Simulation summary

Crystal  System  Method  Remark  Outward kinetic energy left to the S once it has escaped (estimated after a recoil of 5.734 eV) [eV]  Outward kinetic energy left to the S once it has escaped (estimated after a recoil of 7.446 eV) [eV]
initially bare Cu(110), then modified (added S: 16.7 per nm²)  recoil ejection of S from the surface, kick along the outward normal to the S atom, which has 4 S-Cu bonds to the surface and is outermost, 0.72 nm² cell at 0 K  r2SCAN molecular dynamics  not checked against measurements  0.03  2.05